Within PBEsol, ZrHfTi2N4 in C2/m is found to have an average nearest-neighbor distance around Ti (CN = 6) of 2.152 Å and an average nearest-neighbor distance around Hf (CN = 6) of 2.210 Å.